We ran r²SCAN on TaMnPd14 (space group No. 123) and found that its first-neighbor distance r(Ta–Pd) is 2.72 Å, its Pd–Pd nearest-neighbor distance is 2.73 Å and its first-neighbor distance r(Mn–Pd) is 2.74 Å.
We ran r²SCAN+rVV10 on Ra3SeS2 (space group P-3m1) and found that its first-neighbor distance r(Ra–S) is 3.30 Å and its first-neighbor distance r(Ra–Se) is 3.38 Å.